Simulation summary

Task: estimate the DFT-PBEsol result for a neutral zinc-on-bismuth antisite defect (Zn$_\text{Bi}$) in Pd$_9$ZnBi$_2$ (space group #123) (24-atom supercell).
Answer: density of states within about 0.4 eV of the Fermi energy 0.672 states/eV per atom

Q: What does DFT-PBEsol give for a neutral gallium-site vacancy (V$_\text{Ga}$) (site 2 of 3) in Ga$_6$PAs$_5$ (space group #115) (24-atom supercell, referenced to the pure elements)?
A: The ΔE$_f$ is 3.27 eV.

Q: What does r²SCAN+SOC give for the (10-10) surface of TaReSi (space group P-62m) (17.8 Å film)?
A: The γ$_{surf}$ is 2.61 J/m².

Q: What does r²SCAN+D3(BJ) give for ordered Sr$_{0.5}$Ca$_{0.5}$CuF$_4$ (space group #82)?
A: The maximum site-projected spin moment is 0.782 μB.